| Formula | Space group | Case | Functional | Remark | Result |
|---|---|---|---|---|---|
| hexagonal indium nitride | P6_3mc | a-type threading dislocation, Burgers vector 1/3⟨11-20⟩, line along [0001], glide plane (1-100), core structure: 4 ring, dipole array with cores 20 Å apart | r2SCAN meta-GGA | not checked against measurements | lowest change in an atom's Voronoi volume from the bulk (at the core) -7.2 %; highest change in an atom's Voronoi volume from the bulk (at the core) 9.3 % |
| cubic silicon carbide | F-43m | Shockley partial of 30° character, Burgers vector 1/6⟨112⟩, line along ⟨110⟩, glide plane (111), core structure: shuffle set, without the glide set's core column, dipole array with cores 14 Å apart | r2SCAN meta-GGA | not checked against measurements | lowest change in an atom's Voronoi volume from the bulk (at the C core) -4.0 %; highest change in an atom's Voronoi volume from the bulk (at the C core) 36.6 % |
| cubic gallium arsenide | F-43m | Shockley partial of 90° character, Burgers vector 1/6⟨112⟩, line along ⟨110⟩, glide plane (111), core structure: glide set, with the single-period reconstruction, dipole array with cores 20 Å apart | r2SCAN meta-GGA | not checked against measurements | lowest change in an atom's Voronoi volume from the bulk (at the As core) -5.7 %; highest change in an atom's Voronoi volume from the bulk (at the As core) 6.2 % |
| cubic boron nitride | F-43m | Shockley partial of 30° character, dislocation with b = 1/6⟨112⟩ lying along ⟨110⟩ in the (111) slip plane, lowest-lying core structure located, periodic dipole model, 12 Å between cores | r2SCAN meta-GGA | not checked against measurements | lowest change in an atom's Voronoi volume from the bulk (at the N core) -3.4 %; highest change in an atom's Voronoi volume from the bulk (at the N core) 14.1 % |
| hexagonal hafnium | P6_3/mmc | basal ⟨a⟩-type edge dislocation, 1/3⟨11-20⟩(0001) slip system, line direction ξ = ⟨1-100⟩, dipole supercell with cores 27 Å apart | DFT (PBEsol) | not checked against measurements | lowest change in an atom's Voronoi volume from the bulk (at the core) -5.6 %; highest change in an atom's Voronoi volume from the bulk (at the core) 11.6 %; width holding 25% to 75% of the edge component's slip 8.1 Å |
| BP | F-43m | perfect 60° dislocation, Burgers vector 1/2⟨110⟩, line along ⟨110⟩, glide plane (111), core structure: glide set, with a 5/7 ring and a single period, dipole array with cores 16 Å apart | r2SCAN meta-GGA | not checked against measurements | lowest change in an atom's Voronoi volume from the bulk (at the P core) -8.8 %; highest change in an atom's Voronoi volume from the bulk (at the P core) 22.4 % |
| cubic gallium phosphide | F-43m | Shockley partial of 90° character, Burgers vector 1/6⟨112⟩, line along ⟨110⟩, glide plane (111), core structure: glide set, with the single-period reconstruction, dipole array with cores 19 Å apart | r2SCAN meta-GGA | not checked against measurements | lowest change in an atom's Voronoi volume from the bulk (at the P core) -6.5 %; highest change in an atom's Voronoi volume from the bulk (at the P core) 5.8 % |
| cubic gallium antimonide | F-43m | interstitial Frank partial, (111) stacking fault bounded by 1/3⟨111⟩ partials running along ⟨110⟩, minimum-energy core found, arrayed dipoles with a core-to-core spacing of 22 Å | r2SCAN meta-GGA | not checked against measurements | lowest change in an atom's Voronoi volume from the bulk (at the Sb core) -10.9 %; highest change in an atom's Voronoi volume from the bulk (at the Sb core) 11.2 % |